Calculated properties

When a pair made of a substitutional Zn impurity and a substitutional Zn impurity in diamond cubic silicon in Fd$\bar{3}$m (charge -1, spin 1/2, about C2h symmetry, nucleus: Si with 3 Si at 2.33 to 2.36 Å and 1 Zn at 2.38 Å, with the most spin, mean of 4 alike) is calculated with r2SCAN on HSE06 geometries (remark: probably depends on the cell's size; the isotropic part lacks core polarization), the isotropic HFCC of ²⁹Si is -35.4 MHz and the anisotropic HF interaction constant b for ²⁹Si (defined by A∥ = a + 2b) is -11.5 MHz. When a pair made of a Si vacancy and an As atom occupying a Si lattice site in low quartz (silica) (charge 0, spin 1/2, about C1 symmetry, nucleus: Si with 4 O at 1.60 to 1.69 Å, 2.44 Å from the atom with the most spin) is calculated with HSE06 (remark: the isotropic part lacks core polarization), the isotropic HFCC of ²⁹Si is 9.63 MHz and the anisotropic HF interaction constant b for ²⁹Si (defined by A∥ = a + 2b) is 0.71 MHz.